Relaxed structures from a DFT study of these cases:
- an O vacancy with 2 N in place of 2 O beside it near the interface of amorphous SiO2 on β-Ga2O3(-201)
- an O vacancy near the interface of amorphous SiO2 on β-Ga2O3(-201)

They can include metastable forms and reference structures, such as a clean host or a free molecule. Learned potentials proposed many of the starting structures, and made any amorphous part.

A periodic cell (Ga60N2O153Si33, charge -2), relaxed in r2SCAN:
248
Lattice="10.5862 0 0 0.3246 10.5813 0 0 0 27.0751" pbc="T T T"
Ga 4.123 6.833 0.331
Ga 8.02 0.571 0.409
Ga 10.297 2.858 0.674
Ga 1.796 4.738 0.703
O 9.82 1.072 0.833
O 3.553 5.14 0.815
O 5.858 7.156 0.902
O 8.072 9.365 0.894
O 8.997 6.51 1.044
O 1.471 2.995 1.105
O 2.096 0.307 1.223
O 10.785 8.865 1.256
O 6.962 1.625 1.419
O 3.051 7.989 1.384
Ga 6.402 8.819 1.37
O 4.15 2.348 1.484
O 6.329 4.441 1.456
O 5.153 10.092 1.521
O 9.091 3.843 1.56
O 0.857 5.97 1.66
Ga 4.598 4.056 2.233
Ga 0.194 0.04 2.298
Ga 7.475 3.214 2.337
Ga 6.622 6.071 2.327
Ga 9.07 8.425 2.274
Ga 5.345 1.184 2.374
Ga 2.512 2.066 2.424
Ga 9.728 5.432 2.549
Ga 1.51 7.511 2.461
Ga 3.562 9.578 2.455
O 7.249 7.953 2.975
O 0.826 1.5 3.304
O 1.742 9.282 3.334
O 9.561 10.018 3.253
O 3.014 3.654 3.389
O 7.988 5.268 3.444
O 5.114 5.643 3.373
O 10.084 7.25 3.406
O 3.525 0.713 3.477
O 5.817 2.841 3.474
O 6.423 0.034 3.606
O 8.592 2.225 3.627
O 4.606 8.476 3.647
O 0.192 4.329 3.697
O 2.382 6.473 3.762
Ga 8.077 0.564 4.186
Ga 10.272 2.647 4.23
Ga 1.889 4.773 4.273
Ga 4.096 6.825 4.291
Ga 6.248 8.995 4.288
Ga 5.631 3.036 5.304
Ga 7.805 5.194 5.308
Ga 9.96 7.288 5.297
Ga 1.573 9.382 5.262
Ga 3.447 0.887 5.351
O 5.153 1.338 5.842
O 7.34 3.505 5.825
O 1.071 7.705 5.805
O 3.273 9.764 5.809
O 9.511 5.598 5.854
O 0.093 0.012 6.01
O 7.937 0.68 6.034
O 6.599 6.365 6.02
O 8.743 8.479 5.962
O 2.293 2.105 6.089
O 10.141 2.782 6.077
O 4.463 4.198 6.101
O 1.716 4.865 6.109
O 3.885 6.963 6.11
O 6.044 9.108 6.084
Ga 8.345 2.434 7.073
Ga 10.543 4.505 7.12
Ga 2.108 6.606 7.081
Ga 7.218 7.884 7.124
Ga 4.259 8.741 7.143
Ga 9.417 10.012 7.058
Ga 6.126 0.331 7.153
Ga 0.755 1.513 7.15
Ga 2.949 3.588 7.202
Ga 5.084 5.723 7.161
O 7.658 9.638 8.05
O 9.542 1.196 8.071
O 6.821 1.87 8.112
O 3.3 5.363 8.128
O 0.552 6.05 8.108
O 5.475 7.482 8.097
O 2.678 8.149 8.055
O 4.883 10.3 8.079
O 1.144 3.282 8.165
O 8.979 3.932 8.159
O 10.462 8.902 8.212
O 1.801 0.422 8.321
O 6.126 4.615 8.35
O 8.276 6.764 8.268
O 3.985 2.502 8.417
Ga 9.958 7.249 8.839
Ga 7.788 5.112 8.942
Ga 1.558 9.352 8.876
Ga 3.482 0.817 9.134
Ga 5.643 2.948 9.087
Ga 9.312 1.392 9.93
Ga 7.421 9.858 9.942
Ga 3.128 5.545 9.992
Ga 5.247 7.663 9.991
Ga 0.956 3.435 10.064
O 9.169 10.262 10.331
O 6.972 8.131 10.384
O 5.973 0.567 10.473
O 0.394 1.786 10.539
O 4.837 5.928 10.46
O 4.054 8.893 10.489
O 2.616 3.921 10.63
O 1.999 6.78 10.744
O 9.811 7.313 10.666
O 1.319 9.439 10.696
O 3.013 1.266 10.819
O 7.641 5.218 10.794
O 5.542 3.184 10.945
O 10.351 4.601 10.934
O 8.315 2.374 11.197
Ga 7.937 7.089 11.64
Ga 10.217 9.228 11.586
Ga 0.466 6.213 11.696
Ga 2.723 8.399 11.684
Ga 1.48 0.746 11.884
Ga 5.74 4.92 11.875
Ga 6.326 1.619 11.976
Ga 3.54 2.763 11.982
Ga 8.738 4.161 12.003
O 8.65 8.701 12.397
O 10.37 0.228 12.611
O 6.292 6.569 12.574
O 0.668 7.884 12.825
O 2.828 9.989 12.776
Ga 9.034 1.429 12.895
O 4.666 1.508 12.903
O 4.173 4.4 12.871
O 1.915 2.333 12.963
O 1.405 5.208 13.034
O 8.926 6.002 12.969
O 3.67 7.342 12.968
Ga 4.644 10.254 12.996
O 6.968 3.847 13.209
O 9.666 3.127 13.341
N 7.378 0.798 13.371
Ga 3.11 5.738 13.518
Ga 0.815 3.572 13.716
Ga 7.681 9.586 13.697
Ga 5.462 7.848 13.754
Si 8.329 6.694 14.432
Si 0.522 7.922 14.447
N 7.256 8.013 14.536
Si 6.977 3.975 14.848
O 0.84 9.426 14.94
O 1.628 6.916 15.077
O 9.737 7.301 15.052
O 7.766 5.357 15.229
O 4.683 7.339 15.389
O 5.477 4.036 15.534
O 0.723 4.212 15.451
O 9.209 0.411 15.648
O 7.641 2.666 15.581
O 3.109 5.195 15.688
Si 1.475 5.534 15.927
Si 0.448 10.48 16.081
O 1.1 1.194 16.291
Si 8.04 1.318 16.354
Si 4.144 4.138 16.409
O 3.22 2.81 16.452
Si 4.766 8.086 16.762
O 6.784 0.417 16.892
O 3.837 9.451 16.87
O 6.28 8.529 17.21
Si 2.058 2.062 17.291
O 0.905 5.96 17.368
O 0.505 9.602 17.435
O 8.835 1.734 17.711
O 4.438 4.603 17.953
O 4.168 7.187 18.008
Si 6.681 9.865 18
O 8.028 4.18 18.179
O 2.905 1.108 18.267
O 1.231 3.021 18.32
Si 3.75 10.18 18.321
Si 10.708 6.313 18.728
O 9.084 6.474 18.683
Si 8.383 2.757 18.844
Si 4.81 5.95 18.801
O 6.413 6.176 18.818
O 5.306 10.24 18.848
Si 0.966 9.242 18.933
O 7.933 9.595 19.022
Si 7.843 5.512 19.078
O 2.551 9.467 19.185
O 0.696 7.697 19.29
O 7.017 2.239 19.569
Si 0.549 3.502 19.715
O 0.461 5.114 19.748
O 9.647 2.875 19.849
O 10.52 10.134 19.833
Si 8.969 9.841 20.248
O 4.259 5.926 20.333
O 7.857 5.03 20.631
O 8.104 0.502 21.113
Si 6.93 1.59 21.058
O 1.329 3.116 21.062
O 5.496 0.892 21.325
O 9.062 8.597 21.295
O 3.313 10.293 21.712
Si 4.366 5.608 21.929
Si 7.279 4.39 22.002
O 3.505 2.323 22.088
O 7.317 2.772 22.086
Si 4.111 0.847 22.154
O 5.708 4.737 22.16
Si 2.303 3.36 22.319
O 3.006 4.815 22.349
O 0.867 8.809 22.51
Si 9.802 8.689 22.741
Si 2.15 9.792 22.796
O 4.508 6.887 22.918
O 8.251 4.955 23.153
O 1.176 0.604 23.265
O 9.276 10.038 23.487
O 9.306 7.377 23.556
O 4.468 0.588 23.711
O 1.481 3.094 23.719
O 3.043 9.204 24.004
Si 8.274 6.242 24.131
O 6.735 6.661 24.275
Si 0.944 1.715 24.396
Si 5.225 7.214 24.37
O 5.536 8.809 24.543
Si 4.385 9.91 24.624
O 9.956 1.594 24.768
Si 9.017 0.237 24.905
O 8.755 5.794 25.586
O 4.293 6.75 25.586
O 7.704 0.714 25.68
O 1.724 1.394 25.79
O 9.946 9.658 25.88
O 4.103 10.422 26.13
O 0.261 7.204 26.289
O 1.816 9.357 26.32
Si 2.282 0.138 26.678
O 0.156 4.603 26.7
Si 0.39 8.752 26.689
Si 9.824 6.009 26.766

A periodic cell (Ga60N2O153Si33, charge +2), relaxed in r2SCAN:
248
Lattice="10.5862 0 0 0.3246 10.5813 0 0 0 27.0751" pbc="T T T"
Ga 4.102 6.825 0.312
Ga 8.003 0.594 0.374
Ga 10.275 2.893 0.634
Ga 1.767 4.766 0.689
O 9.784 1.116 0.857
O 3.519 5.163 0.889
O 5.827 7.166 0.913
O 8.06 9.397 0.905
O 1.432 3.038 1.147
O 8.977 6.543 1.076
O 2.071 0.336 1.232
Ga 6.385 8.836 1.29
O 10.775 8.882 1.277
O 6.955 1.641 1.428
O 3.044 7.994 1.394
O 4.128 2.389 1.502
O 6.305 4.484 1.489
O 5.147 10.11 1.521
O 9.09 3.859 1.594
O 0.849 5.969 1.711
Ga 4.559 4.109 2.245
Ga 0.158 0.079 2.279
Ga 5.333 1.203 2.342
Ga 7.463 3.235 2.31
Ga 6.603 6.123 2.35
Ga 9.047 8.449 2.266
Ga 2.468 2.091 2.418
Ga 1.484 7.548 2.433
Ga 3.529 9.606 2.401
Ga 9.712 5.457 2.546
O 7.209 7.998 2.982
O 0.795 1.517 3.336
O 1.721 9.314 3.338
O 9.535 10.047 3.27
O 3.001 3.664 3.437
O 5.1 5.682 3.421
O 10.063 7.285 3.424
O 3.499 0.745 3.454
O 5.785 2.885 3.461
O 7.971 5.316 3.469
O 6.362 0.114 3.658
O 8.53 2.292 3.683
O 4.53 8.552 3.692
O 0.137 4.39 3.775
O 2.323 6.544 3.814
Ga 8.046 0.603 4.154
Ga 10.237 2.683 4.205
Ga 1.858 4.821 4.241
Ga 6.199 9.045 4.24
Ga 4.049 6.883 4.27
Ga 1.565 9.42 5.22
Ga 3.408 0.945 5.288
Ga 5.601 3.088 5.264
Ga 7.793 5.213 5.302
Ga 9.97 7.315 5.278
O 5.083 1.42 5.883
O 7.278 3.557 5.908
O 9.468 5.667 5.933
O 1.047 7.782 5.892
O 3.227 9.855 5.878
O 0.073 0.042 6.006
O 7.902 0.71 6.043
O 8.754 8.498 5.994
O 2.253 2.147 6.067
O 10.093 2.82 6.088
O 4.456 4.257 6.112
O 1.71 4.93 6.119
O 6.598 6.402 6.05
O 3.869 7.042 6.129
O 6.026 9.158 6.077
Ga 9.424 10.044 7
Ga 6.11 0.351 7.062
Ga 0.704 1.559 7.075
Ga 8.323 2.451 7.081
Ga 2.897 3.667 7.1
Ga 10.521 4.55 7.105
Ga 5.061 5.799 7.108
Ga 2.111 6.675 7.103
Ga 7.226 7.911 7.067
Ga 4.25 8.807 7.12
O 7.642 9.662 8.025
O 9.509 1.219 8.1
O 1.125 3.316 8.136
O 0.572 6.074 8.149
O 5.472 7.566 8.126
O 6.779 1.839 8.164
O 8.952 3.969 8.191
O 3.322 5.443 8.172
O 2.715 8.209 8.159
O 4.907 10.34 8.16
O 1.707 0.496 8.329
O 10.412 8.969 8.261
O 3.901 2.607 8.365
O 6.079 4.754 8.377
O 8.234 6.849 8.357
Ga 9.963 7.279 8.785
Ga 3.387 0.933 8.95
Ga 5.597 3.051 8.874
Ga 7.77 5.16 8.917
Ga 1.514 9.403 8.859
Ga 7.488 9.832 9.821
Ga 9.337 1.395 9.956
Ga 1.007 3.43 9.985
Ga 3.202 5.574 10.017
Ga 5.292 7.745 9.957
O 9.166 10.274 10.429
O 6.997 8.156 10.511
O 0.429 1.8 10.578
O 2.667 3.917 10.607
O 5.545 3.221 10.74
O 4.882 6.079 10.652
O 9.86 7.314 10.656
O 1.327 9.441 10.707
O 3.166 1.131 10.78
O 10.417 4.594 10.848
O 2.084 6.793 10.84
O 4.213 8.936 10.794
O 7.578 5.302 10.854
O 6.145 0.24 10.981
O 8.204 2.515 10.951
Ga 8.139 7.075 11.526
Ga 10.246 9.218 11.626
Ga 5.804 4.826 11.725
Ga 0.521 6.173 11.7
Ga 2.679 8.396 11.793
Ga 1.452 0.75 11.876
Ga 6.462 1.974 11.911
Ga 8.895 4.024 11.854
Ga 3.547 2.847 11.967
Ga 4.551 10.552 12.058
O 8.667 8.645 12.514
O 10.404 0.186 12.681
O 4.773 1.676 12.744
Ga 7.33 9.853 12.671
O 2.85 10.038 12.739
O 4.258 4.474 12.798
O 9.149 5.747 12.836
O 0.601 7.855 12.839
O 1.959 2.332 12.911
O 1.457 5.161 13.024
N 7.55 0.963 13.128
O 6.868 3.792 13.11
O 3.652 7.306 13.118
N 5.645 9.444 13.221
O 9.726 3.042 13.307
O 6.903 6.779 13.298
Ga 9.289 1.28 13.57
Ga 3.123 5.656 13.601
Ga 0.862 3.546 13.723
Ga 5.292 7.772 13.856
Si 8.274 6.288 14.136
Si 10.8 7.891 14.439
Si 6.833 3.851 14.78
O 9.268 7.385 14.821
O 0.603 9.366 14.953
O 7.8 5.121 15.146
O 1.21 6.847 15.132
O 7.455 2.497 15.437
O 0.666 4.125 15.444
O 5.368 4.057 15.449
O 9.267 0.628 15.498
O 5.001 7.157 15.507
O 3.021 5.29 15.604
Si 1.341 5.473 15.961
Si 0.438 10.476 16.103
O 1.154 1.124 16.27
Si 8.015 1.328 16.395
O 3.103 2.92 16.368
Si 4.064 4.208 16.386
Si 4.917 8.032 16.835
O 3.964 9.367 16.782
O 6.871 0.329 16.904
O 6.455 8.47 17.165
Si 2.096 2.038 17.279
O 0.881 5.809 17.439
O 0.343 9.634 17.452
O 8.879 1.801 17.648
O 4.394 4.657 17.901
Si 6.773 9.789 18.042
O 3.122 1.11 18.084
O 4.247 7.21 18.065
O 8.05 4.157 18.207
Si 3.819 10.145 18.223
O 1.259 2.908 18.356
O 6.431 6.12 18.84
Si 10.731 6.255 18.816
O 9.113 6.431 18.772
O 5.355 10.113 18.81
Si 8.418 2.74 18.88
Si 4.827 5.931 18.858
Si 0.945 9.244 18.925
O 2.532 9.537 19.023
Si 7.861 5.468 19.148
O 8.008 9.541 19.05
O 0.757 7.675 19.23
O 7.067 2.144 19.545
Si 0.599 3.433 19.764
O 0.518 5.051 19.813
O 9.687 2.817 19.863
O 10.544 10.105 19.884
Si 8.997 9.792 20.324
O 4.25 5.884 20.358
O 7.858 4.957 20.676
Si 6.906 1.533 21.057
O 1.398 3.012 21.074
O 8.072 0.435 21.161
O 5.443 0.875 21.238
O 9.1 8.526 21.324
O 3.276 10.274 21.723
Si 4.349 5.581 21.974
O 7.274 2.716 22.082
Si 7.254 4.333 22.054
Si 4.115 0.793 22.165
O 3.525 2.277 22.236
O 5.693 4.714 22.188
Si 2.314 3.316 22.372
O 2.99 4.783 22.366
O 0.872 8.765 22.561
Si 9.814 8.621 22.789
Si 2.145 9.764 22.838
O 4.482 6.874 22.945
O 8.231 4.883 23.205
O 1.168 0.566 23.33
O 9.255 9.969 23.512
O 9.306 7.307 23.589
O 4.594 0.447 23.667
O 1.425 3.089 23.732
O 3.06 9.18 24.032
Si 8.242 6.196 24.149
O 6.708 6.63 24.259
Si 0.878 1.715 24.403
Si 5.194 7.155 24.411
O 9.881 1.597 24.734
O 5.494 8.726 24.75
Si 4.397 9.881 24.66
Si 8.97 0.228 24.89
O 8.688 5.787 25.634
O 4.255 6.607 25.596
O 7.649 0.698 25.666
O 1.605 1.435 25.844
O 9.927 9.708 25.926
O 4.06 10.522 26.113
O 0.225 7.223 26.315
O 1.809 9.365 26.344
Si 2.237 0.178 26.666
O 10.712 4.63 26.719
Si 0.372 8.775 26.694
Si 9.778 6.036 26.771

A periodic cell (Ga60N2O153Si33, charge +4), relaxed in r2SCAN:
248
Lattice="10.5862 0 0 0.3246 10.5813 0 0 0 27.0751" pbc="T T T"
Ga 4.106 6.792 0.301
Ga 8.002 0.565 0.35
Ga 10.28 2.867 0.579
Ga 1.766 4.746 0.659
O 9.774 1.096 0.846
O 3.517 5.137 0.893
O 5.828 7.133 0.905
O 8.062 9.369 0.89
O 8.992 6.527 1.053
O 2.062 0.346 1.215
O 1.414 3.037 1.165
Ga 6.384 8.809 1.244
O 10.778 8.875 1.252
O 6.955 1.608 1.413
O 3.042 7.975 1.361
O 4.126 2.368 1.489
O 6.305 4.459 1.484
O 5.143 10.083 1.477
O 9.099 3.822 1.572
O 0.858 5.94 1.706
Ga 4.555 4.089 2.24
Ga 9.048 8.42 2.239
Ga 0.149 0.058 2.254
Ga 5.335 1.167 2.309
Ga 7.472 3.2 2.276
Ga 6.606 6.106 2.341
Ga 2.456 2.062 2.4
Ga 1.482 7.535 2.396
Ga 3.525 9.585 2.356
Ga 9.715 5.427 2.507
O 7.207 7.971 2.969
O 0.796 1.48 3.336
O 1.726 9.29 3.315
O 9.533 10.015 3.261
O 3.507 0.718 3.427
O 5.778 2.858 3.437
O 3.007 3.627 3.432
O 7.976 5.285 3.446
O 5.105 5.655 3.416
O 10.059 7.261 3.407
O 6.347 0.094 3.652
O 8.511 2.268 3.682
O 4.52 8.54 3.676
O 10.707 4.374 3.77
O 2.315 6.535 3.798
Ga 8.04 0.568 4.131
Ga 10.228 2.658 4.156
Ga 1.853 4.805 4.184
Ga 4.044 6.867 4.234
Ga 6.194 9.017 4.215
Ga 5.614 3.033 5.238
Ga 9.979 7.276 5.249
Ga 1.575 9.382 5.19
Ga 3.429 0.898 5.256
Ga 7.808 5.163 5.269
O 5.091 1.381 5.895
O 7.281 3.518 5.909
O 9.467 5.636 5.934
O 1.046 7.754 5.894
O 3.229 9.822 5.878
O 7.894 0.65 6.037
O 8.788 8.443 6.045
O 0.403 10.572 5.997
O 2.28 2.086 6.08
O 10.096 2.775 6.056
O 4.478 4.205 6.092
O 1.724 4.891 6.074
O 6.632 6.346 6.058
O 3.887 7.004 6.106
O 6.046 9.114 6.072
Ga 0.695 1.519 7.025
Ga 8.328 2.397 7.041
Ga 10.54 4.499 7.041
Ga 9.442 10.003 7.001
Ga 6.128 0.297 7.059
Ga 2.909 3.636 7.052
Ga 5.084 5.742 7.066
Ga 2.131 6.633 7.056
Ga 7.245 7.86 7.063
Ga 4.266 8.76 7.092
O 9.488 1.164 8.071
O 1.128 3.29 8.102
O 3.341 5.39 8.125
O 0.606 6.003 8.124
O 5.495 7.505 8.099
O 2.729 8.165 8.143
O 7.635 9.601 8.075
O 6.8 1.777 8.187
O 8.985 3.895 8.191
O 4.902 10.311 8.153
O 1.655 0.472 8.33
O 10.434 8.953 8.317
O 3.898 2.602 8.38
O 6.083 4.701 8.39
O 8.261 6.802 8.398
Ga 10.015 7.226 8.715
Ga 3.346 0.923 8.821
Ga 5.616 2.991 8.872
Ga 7.793 5.086 8.875
Ga 1.553 9.361 8.857
Ga 9.22 1.393 9.897
Ga 0.922 3.484 9.925
Ga 5.326 7.609 9.916
Ga 7.53 9.682 9.881
Ga 3.204 5.467 9.952
O 0.313 1.857 10.499
O 7.007 8.01 10.545
O 9.176 10.251 10.469
O 2.611 3.852 10.604
O 4.863 5.975 10.637
O 9.989 7.314 10.613
O 4.235 8.87 10.648
O 3.052 1.02 10.724
O 2.082 6.747 10.691
O 5.521 3.081 10.76
O 7.575 5.232 10.839
O 1.463 9.503 10.789
O 10.355 4.609 10.906
O 8.136 2.464 10.978
O 6.48 10.549 11.168
Ga 8.304 6.996 11.371
Ga 2.748 8.27 11.65
Ga 10.303 9.203 11.646
Ga 1.334 0.857 11.696
Ga 5.78 4.702 11.674
Ga 0.613 6.145 11.675
Ga 4.612 10.516 11.673
Ga 8.815 3.987 11.895
Ga 6.518 1.866 12.03
Ga 3.546 2.785 11.971
O 8.728 8.547 12.474
O 10.483 0.174 12.687
O 4.75 1.513 12.66
O 4.267 4.356 12.804
O 0.687 7.868 12.834
O 1.939 2.255 12.872
O 8.925 5.895 12.862
Ga 7.445 9.763 12.877
O 1.479 5.111 12.996
O 3.582 7.156 12.958
O 3.46 9.713 12.951
O 6.915 3.836 13.138
N 7.5 0.884 13.334
O 9.72 3.015 13.288
Ga 9.268 1.235 13.565
Ga 3.163 5.555 13.639
N 6.278 8.437 13.617
Ga 0.856 3.511 13.717
O 6.788 7.255 13.955
Ga 4.341 8.47 13.998
Si 8.353 6.515 14.269
Si 0.389 7.962 14.461
Si 6.913 3.941 14.829
O 9.435 7.522 14.901
O 0.806 9.434 14.966
O 7.811 5.284 15.147
O 1.338 6.846 15.094
O 0.697 4.146 15.42
O 9.361 0.66 15.518
O 7.585 2.63 15.498
O 5.434 4.131 15.471
O 4.372 7.554 15.514
O 3.059 5.239 15.594
Si 1.381 5.483 15.972
Si 0.542 10.533 16.141
O 1.248 1.18 16.346
Si 8.089 1.383 16.406
O 3.214 2.906 16.441
Si 4.131 4.223 16.429
O 6.911 0.396 16.881
Si 4.67 8.241 16.919
O 6.257 8.613 17.046
O 3.772 9.605 16.96
Si 2.133 2.127 17.378
O 0.872 5.873 17.415
O 0.408 9.664 17.46
O 8.938 1.846 17.672
O 4.42 4.765 17.91
Si 6.724 9.854 17.995
O 8.06 4.22 18.196
O 4.183 7.321 18.153
O 1.238 3.069 18.332
O 3.083 1.288 18.358
Si 3.766 10.317 18.437
O 6.445 6.237 18.78
Si 10.741 6.319 18.821
O 9.124 6.485 18.762
Si 8.447 2.808 18.881
Si 4.844 6.036 18.88
O 5.357 10.21 18.851
Si 0.919 9.313 18.982
O 7.952 9.494 18.979
Si 7.854 5.54 19.129
O 0.775 7.734 19.235
O 2.483 9.667 19.206
O 7.084 2.201 19.509
Si 0.616 3.523 19.786
O 0.543 5.14 19.837
O 9.702 2.911 19.885
O 10.436 10.156 19.861
Si 8.897 9.785 20.285
O 4.301 5.93 20.386
O 7.79 5.031 20.653
Si 6.855 1.601 21.015
O 7.901 0.39 21.122
O 1.463 3.061 21.057
O 5.332 1.091 21.18
O 9.062 8.53 21.293
O 3.242 10.398 21.73
O 7.305 2.757 22.041
Si 7.241 4.373 22.04
Si 4.351 5.612 22
Si 4.098 0.88 22.201
O 5.677 4.721 22.238
Si 2.275 3.384 22.425
O 2.974 4.842 22.384
O 3.47 2.321 22.494
O 0.859 8.84 22.505
Si 9.805 8.658 22.742
Si 2.118 9.841 22.824
O 4.5 6.913 22.964
O 8.228 4.935 23.176
O 1.127 0.615 23.376
O 9.232 10.001 23.468
O 4.712 0.36 23.605
O 9.34 7.345 23.57
O 1.295 3.174 23.73
O 3.049 9.229 23.995
Si 8.267 6.243 24.119
O 6.744 6.727 24.256
Si 0.796 1.785 24.408
Si 5.204 7.158 24.431
Si 4.381 9.912 24.648
O 9.802 1.626 24.742
Si 8.934 0.226 24.86
O 5.405 8.712 24.909
O 8.704 5.807 25.602
O 4.278 6.524 25.591
O 7.603 0.65 25.654
O 1.504 1.518 25.874
O 9.911 9.701 25.889
O 3.683 0.078 26.044
O 0.254 7.223 26.305
O 1.798 9.413 26.316
Si 2.191 0.247 26.634
O 10.717 4.622 26.694
Si 9.794 6.037 26.736
Si 0.372 8.785 26.66
